Computed values

| Compound | Symmetry | Functional | DOS near E_F (about ±0.2 eV) [states/eV per atom] |
|---|---|---|---|
| Hg₂Au₂O₅ | P3̄m1, #164 | PBE+D3 | 0.418 |